Relaxed structures from a DFT study of Sc on Ga's site at the threading edge (a-type) dislocation in GaN (P63mc)

They can include metastable forms and reference structures, such as a clean host or a free molecule. Learned potentials proposed many of the starting structures, and made any amorphous part.

The defect in the dipole's cell (Ga339N340Sc), relaxed in r2SCAN:
680
Lattice="27.1054 0 -0.0001 1.511 27.6512 -0.0001 0 0 10.3674" pbc="T T T"
Ga 12.818 1.768 -0.001
Ga 26.249 1.753 0
Ga 2.556 1.933 -0.001
Ga 9.426 1.946 -0.001
Ga 4.122 4.734 0
Ga 7.866 4.752 0.001
Ga 17.966 9.789 0.002
Ga 21.074 9.762 0
Ga 24.173 9.832 0.003
Ga 14.908 9.943 0
Ga 27.197 10.043 0
Ga 11.894 10.131 0.001
Ga 13.498 12.898 0
Ga 10.525 13.126 0
Ga 4.453 13.267 -0.001
Ga 7.514 13.287 0
Ga 15.062 15.67 0.002
Ga 26.997 15.772 0.002
Ga 12.073 15.866 0.003
Ga 2.902 15.976 0.003
Ga 9.045 16.017 0.003
Ga 5.971 16.058 0.002
Ga 16.731 18.42 0.004
Ga 25.331 18.481 0.004
Ga 13.7 18.609 0.004
Ga 1.272 18.687 0.004
Ga 10.623 18.749 0.004
Ga 4.378 18.798 0.003
Ga 7.507 18.817 0.003
Ga 18.846 21.13 0.004
Ga 23.213 21.152 0.003
Ga 15.576 21.289 -0.001
Ga 26.499 21.336 -0.001
Ga 12.34 21.449 0
Ga 2.654 21.49 0
Ga 9.118 21.543 0.001
Ga 5.892 21.559 0
Ga 21.031 23.706 0.006
Ga 17.524 23.903 0.005
Ga 24.547 23.922 0.005
Ga 14.144 24.078 0
Ga 27.948 24.102 0
Ga 4.197 24.243 0
Ga 10.808 24.227 0
Ga 7.506 24.284 0
Ga 19.344 26.495 -0.001
Ga 22.719 26.497 -0.001
Ga 15.939 26.664 0.002
Ga 26.141 26.668 0.002
Ga 2.443 26.842 0.001
Ga 12.553 26.838 0
Ga 5.835 26.992 -0.001
Ga 9.176 26.991 -0.001
N 17.975 9.809 1.947
N 21.078 9.774 1.944
N 24.172 9.852 1.945
N 14.905 9.954 1.947
N 11.877 10.146 1.946
N 27.211 10.053 1.942
N 3.035 10.377 1.924
N 8.942 10.42 1.925
N 5.988 10.651 1.901
N 19.524 12.558 1.937
N 22.575 12.58 1.937
N 16.502 12.705 1.939
N 25.583 12.775 1.937
N 13.508 12.918 1.945
N 1.436 13.069 1.937
N 10.532 13.138 1.939
N 4.438 13.295 1.93
N 7.526 13.316 1.931
N 18.047 15.428 1.931
N 24.022 15.47 1.93
N 15.079 15.688 1.945
N 26.978 15.786 1.942
N 12.085 15.883 1.945
N 2.888 15.992 1.941
N 9.057 16.034 1.942
N 5.97 16.071 1.941
N 19.575 18.116 1.911
N 22.486 18.133 1.911
N 16.691 18.443 1.941
N 25.366 18.5 1.939
N 13.684 18.624 1.946
N 1.286 18.698 1.944
N 4.383 18.803 1.946
N 7.51 18.823 1.947
N 10.622 18.759 1.947
N 18.585 21.162 1.933
N 23.468 21.182 1.932
N 26.58 21.344 1.949
N 19.521 1.531 1.964
N 16.191 1.588 1.965
N 22.858 1.574 1.965
N 12.816 1.746 1.964
N 26.252 1.725 1.964
N 2.561 1.909 1.967
N 9.421 1.925 1.967
N 5.995 2.086 1.974
N 17.88 4.276 1.959
N 21.165 4.261 1.959
N 24.473 4.332 1.96
N 14.584 4.37 1.961
N 0.732 4.493 1.963
N 11.241 4.535 1.964
N 4.168 4.706 1.972
N 7.818 4.726 1.973
N 19.524 7.005 1.953
N 22.734 7.026 1.953
N 16.321 7.071 1.955
N 25.957 7.14 1.954
N 13.119 7.213 1.956
N 2.094 7.36 1.952
N 9.891 7.413 1.953
N 5.212 7.796 1.951
N 6.78 7.807 1.952
N 21.037 15.294 2.035
N 15.491 21.302 1.95
N 12.315 21.449 1.953
N 2.678 21.485 1.952
N 9.114 21.538 1.954
N 5.898 21.552 1.954
N 21.031 23.643 1.982
N 17.511 23.889 1.97
N 24.559 23.904 1.969
N 14.136 24.063 1.961
N 27.956 24.082 1.961
N 4.198 24.223 1.96
N 10.808 24.211 1.961
N 7.507 24.269 1.961
N 19.349 26.463 1.97
N 22.714 26.462 1.97
N 15.938 26.639 1.966
N 26.142 26.638 1.965
N 2.443 26.813 1.964
N 12.553 26.815 1.964
N 5.831 26.967 1.966
N 9.18 26.968 1.966
Ga 19.916 19.944 2.494
Ga 22.142 19.96 2.493
Ga 17.849 0.674 2.591
Ga 21.192 0.673 2.591
Ga 14.47 0.828 2.592
Ga 24.586 0.824 2.593
Ga 0.889 1 2.594
Ga 11.084 1.004 2.593
Ga 4.309 1.17 2.591
Ga 7.68 1.172 2.591
Ga 16.216 3.437 2.591
Ga 19.52 3.379 2.592
Ga 22.831 3.421 2.591
Ga 12.879 3.588 2.592
Ga 26.187 3.564 2.592
Ga 2.484 3.749 2.596
Ga 9.498 3.769 2.596
Ga 5.995 3.966 2.597
Ga 17.907 6.12 2.592
Ga 21.135 6.104 2.592
Ga 14.683 6.215 2.592
Ga 24.375 6.173 2.591
Ga 0.531 6.33 2.591
Ga 11.448 6.377 2.591
Ga 3.819 6.531 2.592
Ga 8.174 6.553 2.593
Ga 19.519 8.844 2.594
Ga 16.399 8.912 2.596
Ga 22.65 8.864 2.595
Ga 25.76 8.976 2.596
Ga 13.322 9.057 2.595
Ga 1.701 9.186 2.596
Ga 10.291 9.247 2.597
Ga 4.611 9.553 2.59
Ga 7.378 9.57 2.59
Ga 17.975 11.643 2.592
Ga 21.057 11.604 2.589
Ga 24.135 11.684 2.592
Ga 14.944 11.799 2.593
Ga 27.153 11.896 2.591
Ga 11.945 11.998 2.593
Ga 3.008 12.198 2.592
Ga 8.973 12.241 2.592
Ga 5.988 12.407 2.592
Ga 19.5 14.37 2.622
Ga 22.586 14.391 2.622
Ga 16.494 14.539 2.589
Ga 25.587 14.606 2.588
Ga 13.521 14.766 2.593
Ga 1.441 14.899 2.593
Ga 10.528 14.97 2.593
Ga 4.448 15.099 2.595
Ga 7.507 15.12 2.595
Ga 21.037 17.105 2.606
Ga 18.058 17.25 2.582
Ga 24.014 17.291 2.582
Ga 15.129 17.534 2.593
Ga 26.938 17.621 2.593
Ga 12.114 17.72 2.593
Ga 2.862 17.815 2.594
Ga 5.952 17.892 2.594
Ga 9.052 17.857 2.594
Ga 16.982 20.265 2.589
Ga 25.082 20.315 2.588
Ga 13.858 20.455 2.587
Ga 28.222 20.52 2.588
Ga 4.307 20.63 2.59
Ga 10.692 20.589 2.59
Ga 7.504 20.652 2.591
Ga 19.158 22.919 2.595
Ga 22.907 22.937 2.594
Ga 15.762 23.121 2.586
Ga 26.317 23.158 2.586
Ga 2.562 23.313 2.588
Ga 12.433 23.28 2.588
Ga 5.864 23.385 2.59
Ga 9.144 23.372 2.59
Ga 21.031 25.547 2.589
Ga 17.598 25.722 2.592
Ga 24.473 25.734 2.592
Ga 14.205 25.897 2.591
Ga 27.886 25.912 2.591
Ga 4.168 26.062 2.591
Ga 7.506 26.111 2.59
Ga 10.837 26.052 2.591
N 17.911 6.125 4.545
N 21.128 6.111 4.545
N 14.708 6.215 4.544
N 24.35 6.179 4.544
N 0.45 6.321 4.54
N 11.533 6.364 4.542
N 3.562 6.489 4.521
N 8.437 6.51 4.522
N 19.515 8.838 4.538
N 16.4 8.902 4.538
N 22.644 8.858 4.538
N 13.34 9.041 4.537
N 25.745 8.965 4.535
N 1.663 9.166 4.531
N 10.332 9.223 4.533
N 4.539 9.538 4.502
N 7.454 9.555 4.503
N 17.964 11.626 4.53
N 21.057 11.588 4.527
N 24.145 11.668 4.529
N 14.937 11.782 4.536
N 27.159 11.88 4.532
N 11.941 11.978 4.537
N 3.005 12.192 4.523
N 8.979 12.235 4.525
N 5.99 12.371 4.512
N 19.491 14.342 4.549
N 22.598 14.364 4.549
N 16.489 14.527 4.528
N 25.595 14.596 4.526
N 13.514 14.747 4.537
N 1.448 14.889 4.531
N 10.521 14.958 4.534
N 4.454 15.083 4.529
N 7.5 15.104 4.529
N 21.038 17.025 4.521
N 18.083 17.248 4.511
N 23.992 17.291 4.511
N 15.147 17.519 4.538
N 26.922 17.612 4.535
N 12.119 17.709 4.54
N 2.857 17.807 4.537
N 9.049 17.849 4.538
N 5.949 17.886 4.537
N 20.245 19.866 4.542
N 21.814 19.878 4.542
N 17.134 20.253 4.546
N 24.934 20.306 4.545
N 13.905 20.452 4.548
N 28.177 20.522 4.547
N 4.293 20.635 4.546
N 10.703 20.59 4.547
N 7.502 20.656 4.546
N 17.845 0.698 4.558
N 21.196 0.699 4.558
N 14.47 0.851 4.556
N 24.586 0.853 4.556
N 0.887 1.028 4.557
N 11.084 1.028 4.558
N 4.313 1.203 4.562
N 7.675 1.203 4.562
N 19.519 3.395 4.552
N 22.829 3.441 4.552
N 16.216 3.453 4.552
N 12.887 3.602 4.553
N 26.178 3.583 4.553
N 2.471 3.764 4.56
N 9.512 3.779 4.561
N 5.996 4.026 4.573
N 19.207 22.944 4.566
N 22.86 22.964 4.565
N 15.783 23.131 4.556
N 26.297 23.172 4.555
N 2.555 23.331 4.552
N 12.439 23.293 4.553
N 5.862 23.401 4.551
N 9.145 23.386 4.551
N 21.031 25.581 4.566
N 17.603 25.743 4.559
N 24.468 25.758 4.559
N 14.207 25.919 4.556
N 27.883 25.94 4.556
N 4.17 26.09 4.556
N 7.505 26.133 4.555
N 10.833 26.077 4.557
Ga 4.885 7.714 5.085
Ga 7.111 7.73 5.087
Ga 16.188 1.613 5.182
Ga 19.52 1.553 5.182
Ga 22.86 1.602 5.183
Ga 12.818 1.769 5.183
Ga 26.249 1.753 5.183
Ga 2.556 1.933 5.183
Ga 9.426 1.946 5.183
Ga 5.995 2.12 5.18
Ga 17.881 4.291 5.181
Ga 21.162 4.278 5.181
Ga 14.59 4.384 5.18
Ga 24.466 4.351 5.18
Ga 0.712 4.507 5.178
Ga 11.262 4.545 5.177
Ga 4.122 4.734 5.184
Ga 7.866 4.752 5.185
Ga 19.522 7.01 5.182
Ga 22.72 7.032 5.181
Ga 16.332 7.073 5.181
Ga 25.912 7.142 5.179
Ga 13.166 7.21 5.179
Ga 1.947 7.351 5.179
Ga 10.042 7.401 5.18
Ga 17.971 9.802 5.184
Ga 21.074 9.768 5.184
Ga 24.168 9.846 5.184
Ga 14.91 9.944 5.184
Ga 27.196 10.044 5.184
Ga 11.895 10.132 5.184
Ga 3.013 10.375 5.179
Ga 8.969 10.417 5.18
Ga 5.99 10.575 5.168
Ga 19.517 12.53 5.186
Ga 22.582 12.552 5.186
Ga 16.496 12.694 5.184
Ga 25.589 12.765 5.183
Ga 13.501 12.898 5.184
Ga 1.445 13.058 5.182
Ga 10.527 13.125 5.184
Ga 4.452 13.266 5.183
Ga 7.514 13.287 5.183
Ga 21.038 15.257 5.188
Ga 18.044 15.429 5.185
Ga 24.028 15.473 5.185
Ga 15.076 15.666 5.184
Ga 26.983 15.769 5.183
Ga 12.079 15.866 5.186
Ga 2.897 15.975 5.186
Ga 9.046 16.016 5.187
Ga 5.969 16.057 5.186
Ga 19.641 18.106 5.182
Ga 22.422 18.124 5.183
Ga 16.734 18.418 5.188
Ga 25.327 18.479 5.188
Ga 13.701 18.608 5.188
Ga 1.27 18.685 5.188
Ga 10.624 18.749 5.187
Ga 4.377 18.797 5.187
Ga 7.507 18.817 5.187
Ga 18.85 21.117 5.186
Ga 23.209 21.139 5.184
Ga 15.576 21.288 5.183
Ga 26.498 21.335 5.183
Ga 12.34 21.448 5.184
Ga 2.653 21.489 5.184
Ga 9.118 21.542 5.184
Ga 5.892 21.558 5.184
Ga 21.031 23.703 5.19
Ga 17.525 23.899 5.188
Ga 24.545 23.918 5.189
Ga 14.144 24.077 5.184
Ga 27.947 24.101 5.184
Ga 4.196 24.243 5.183
Ga 10.809 24.227 5.183
Ga 7.506 24.284 5.183
Ga 19.345 26.494 5.183
Ga 22.719 26.496 5.183
Ga 15.939 26.663 5.185
Ga 26.14 26.666 5.185
Ga 2.443 26.842 5.184
Ga 12.553 26.838 5.184
Ga 5.835 26.992 5.183
Ga 9.176 26.991 5.183
N 19.521 1.531 7.147
N 16.191 1.588 7.148
N 22.858 1.573 7.148
N 12.816 1.746 7.148
N 26.252 1.725 7.148
N 17.88 4.276 7.143
N 21.165 4.261 7.143
N 24.474 4.332 7.144
N 14.584 4.37 7.144
N 0.732 4.493 7.146
N 11.241 4.535 7.147
N 19.523 7.004 7.137
N 22.734 7.025 7.137
N 16.32 7.07 7.137
N 25.957 7.14 7.137
N 13.119 7.213 7.139
N 2.094 7.36 7.136
N 9.891 7.413 7.137
N 5.212 7.796 7.135
N 6.78 7.807 7.136
N 17.974 9.808 7.128
N 21.078 9.771 7.128
N 24.173 9.851 7.127
N 14.905 9.955 7.131
N 11.877 10.146 7.129
N 27.212 10.053 7.126
N 3.036 10.376 7.108
N 8.942 10.42 7.109
N 5.988 10.651 7.085
N 19.525 12.541 7.114
N 22.574 12.563 7.114
N 16.503 12.706 7.126
N 25.581 12.776 7.124
N 13.508 12.917 7.129
N 1.437 13.068 7.121
N 10.532 13.138 7.123
N 4.438 13.295 7.114
N 7.526 13.316 7.115
N 21.037 15.291 7.122
N 18.036 15.437 7.112
N 24.033 15.48 7.111
N 15.078 15.687 7.127
N 26.979 15.785 7.124
N 12.084 15.883 7.128
N 2.889 15.993 7.124
N 9.056 16.034 7.125
N 5.97 16.071 7.124
N 19.563 18.124 7.091
N 22.498 18.141 7.09
N 16.69 18.443 7.126
N 25.367 18.501 7.124
N 13.683 18.624 7.13
N 1.287 18.698 7.128
N 4.384 18.803 7.13
N 7.51 18.823 7.131
N 10.622 18.76 7.131
N 18.586 21.162 7.114
N 23.467 21.183 7.113
N 15.491 21.302 7.134
N 26.58 21.344 7.133
N 12.315 21.449 7.137
N 2.678 21.485 7.136
N 9.114 21.538 7.137
N 5.898 21.552 7.137
N 14.136 24.063 7.145
N 27.956 24.082 7.145
N 4.198 24.223 7.144
N 10.808 24.211 7.144
N 7.507 24.269 7.144
N 15.938 26.639 7.149
N 26.142 26.638 7.149
N 2.443 26.813 7.147
N 12.553 26.815 7.148
N 5.831 26.967 7.15
N 9.18 26.968 7.15
N 2.561 1.909 7.15
N 9.421 1.925 7.151
N 5.995 2.086 7.157
N 4.168 4.706 7.155
N 7.818 4.726 7.156
N 21.031 23.643 7.166
N 17.511 23.889 7.153
N 24.559 23.904 7.152
N 19.349 26.463 7.154
N 22.714 26.462 7.154
Ga 19.49 14.361 7.748
Ga 22.595 14.383 7.748
Ga 21.037 17.111 7.735
Ga 19.916 19.946 7.681
Ga 22.142 19.962 7.68
Ga 17.849 0.674 7.775
Ga 21.192 0.673 7.775
Ga 14.47 0.828 7.776
Ga 24.586 0.824 7.776
Ga 0.889 1 7.777
Ga 11.084 1.004 7.777
Ga 4.309 1.17 7.775
Ga 7.68 1.172 7.774
Ga 16.215 3.437 7.775
Ga 19.52 3.379 7.775
Ga 22.831 3.421 7.775
Ga 12.879 3.588 7.776
Ga 26.187 3.563 7.776
Ga 2.484 3.749 7.78
Ga 9.498 3.769 7.78
Ga 5.995 3.966 7.78
Ga 17.907 6.12 7.776
Ga 21.135 6.104 7.775
Ga 14.683 6.214 7.775
Ga 24.375 6.173 7.775
Ga 0.531 6.329 7.774
Ga 11.448 6.377 7.774
Ga 3.819 6.531 7.775
Ga 8.174 6.553 7.777
Ga 19.518 8.843 7.777
Ga 16.398 8.911 7.778
Ga 22.651 8.863 7.777
Ga 25.76 8.975 7.778
Ga 13.322 9.057 7.779
Ga 1.702 9.186 7.78
Ga 10.29 9.247 7.78
Ga 4.611 9.553 7.773
Ga 7.378 9.57 7.773
Ga 17.975 11.64 7.779
Ga 21.057 11.599 7.777
Ga 24.136 11.682 7.778
Ga 14.943 11.799 7.777
Ga 27.153 11.896 7.775
Ga 11.945 11.998 7.777
Ga 3.008 12.197 7.776
Ga 8.972 12.241 7.776
Ga 5.988 12.407 7.776
Ga 16.492 14.54 7.777
Ga 25.589 14.608 7.776
Ga 13.52 14.766 7.776
Ga 1.442 14.899 7.775
Ga 10.527 14.97 7.777
Ga 4.448 15.099 7.778
Ga 7.507 15.12 7.778
Ga 18.057 17.252 7.774
Ga 24.015 17.293 7.773
Ga 15.128 17.533 7.775
Ga 26.94 17.62 7.775
Ga 12.114 17.72 7.776
Ga 2.863 17.815 7.777
Ga 5.953 17.892 7.777
Ga 9.052 17.857 7.777
Ga 16.983 20.266 7.772
Ga 25.081 20.316 7.771
Ga 13.859 20.455 7.771
Ga 28.222 20.52 7.771
Ga 4.307 20.63 7.773
Ga 10.692 20.589 7.773
Ga 7.504 20.652 7.774
Ga 19.157 22.919 7.777
Ga 22.907 22.938 7.776
Ga 15.762 23.122 7.769
Ga 26.317 23.159 7.77
Ga 2.562 23.313 7.772
Ga 12.433 23.28 7.772
Ga 5.864 23.385 7.773
Ga 9.144 23.372 7.773
Ga 21.031 25.548 7.773
Ga 17.597 25.723 7.775
Ga 24.473 25.734 7.775
Ga 14.205 25.897 7.775
Ga 27.886 25.913 7.775
Ga 4.168 26.063 7.774
Ga 7.506 26.111 7.774
Ga 10.836 26.052 7.774
N 21.039 17.101 9.637
N 17.845 0.699 9.742
N 21.196 0.699 9.742
N 14.469 0.852 9.74
N 24.586 0.853 9.739
N 0.888 1.028 9.741
N 11.084 1.028 9.741
N 4.314 1.203 9.745
N 7.675 1.203 9.745
N 19.519 3.395 9.736
N 22.829 3.44 9.736
N 16.216 3.453 9.736
N 12.886 3.602 9.737
N 26.179 3.583 9.736
N 2.472 3.764 9.744
N 9.511 3.779 9.744
N 17.91 6.123 9.729
N 21.128 6.109 9.728
N 14.706 6.212 9.728
N 24.351 6.177 9.728
N 0.451 6.319 9.724
N 11.532 6.364 9.725
N 3.563 6.489 9.705
N 8.437 6.509 9.706
N 19.515 8.835 9.722
N 16.395 8.895 9.721
N 22.645 8.854 9.721
N 13.338 9.04 9.721
N 25.749 8.958 9.718
N 1.665 9.165 9.715
N 10.332 9.223 9.717
N 4.54 9.538 9.685
N 7.454 9.555 9.686
N 17.95 11.604 9.717
N 21.057 11.585 9.718
N 24.158 11.647 9.716
N 14.932 11.78 9.719
N 27.164 11.879 9.715
N 11.939 11.977 9.72
N 3.007 12.192 9.707
N 8.978 12.234 9.708
N 5.99 12.371 9.696
N 19.404 14.286 9.66
N 22.683 14.311 9.66
N 16.464 14.527 9.716
N 25.619 14.598 9.714
N 13.504 14.747 9.72
N 1.457 14.889 9.714
N 10.518 14.958 9.717
N 4.458 15.083 9.712
N 7.5 15.104 9.713
N 18.084 17.247 9.704
N 23.992 17.291 9.704
N 15.144 17.52 9.721
N 26.925 17.613 9.718
N 12.118 17.71 9.724
N 2.858 17.807 9.721
N 9.048 17.849 9.722
N 5.949 17.886 9.721
N 20.247 19.894 9.732
N 21.814 19.906 9.731
N 17.134 20.254 9.729
N 24.934 20.308 9.728
N 13.905 20.453 9.731
N 28.178 20.523 9.73
N 4.293 20.635 9.729
N 10.703 20.591 9.73
N 7.502 20.656 9.729
N 19.204 22.953 9.749
N 22.862 22.972 9.747
N 15.783 23.132 9.74
N 26.297 23.173 9.739
N 2.555 23.331 9.736
N 12.439 23.294 9.737
N 5.862 23.401 9.735
N 9.145 23.386 9.735
N 21.031 25.584 9.749
N 17.602 25.746 9.743
N 24.469 25.761 9.742
N 14.207 25.92 9.74
N 27.883 25.94 9.74
N 4.17 26.091 9.74
N 7.505 26.133 9.739
N 10.833 26.077 9.74
N 5.996 4.025 9.757
Ga 4.885 7.713 10.269
Ga 7.111 7.729 10.271
Ga 16.187 1.612 10.366
Ga 19.52 1.553 10.366
Ga 22.86 1.602 10.366
Ga 5.995 2.12 10.364
Ga 17.88 4.29 10.365
Ga 21.162 4.277 10.365
Ga 24.467 4.35 10.364
Ga 14.589 4.383 10.363
Ga 0.713 4.506 10.362
Ga 11.261 4.545 10.361
Ga 19.522 7.007 10.365
Ga 22.72 7.029 10.365
Ga 16.33 7.068 10.365
Ga 25.914 7.138 10.363
Ga 13.165 7.209 10.362
Ga 1.947 7.351 10.363
Ga 10.042 7.401 10.363
Ga 3.014 10.375 10.363
Ga 8.968 10.416 10.363
Ga 5.99 10.575 10.351
Ga 19.498 12.513 10.366
Ga 22.6 12.536 10.366
Ga 16.492 12.691 10.365
Ga 25.593 12.763 10.364
Ga 1.447 13.058 10.366
Sc 21.037 15.245 10.365
Ga 18.025 15.417 10.362
Ga 24.047 15.462 10.362
Ga 19.643 18.129 10.361
Ga 22.423 18.147 10.361
